DFT results

hybrid DFT (HSE06) predicts that the Al–Te complex (Al(Si)–Te(Si)) in diamond cubic silicon [No. 227] (charge 0, spin 1/2, about C3v symmetry, nucleus: Si with 4 Si at 2.35 to 2.36 Å, 3.64 Å from the atom with the most spin, mean of 6 alike) (remark: the cell is far too small for this state; the isotropic part lacks core polarization) has a principal ²⁹Si hyperfine value (smallest in size) of -10.1 MHz, a principal ²⁹Si hyperfine value (middle in size) of -10.9 MHz and a principal ²⁹Si hyperfine value (largest in size) of -12.0 MHz.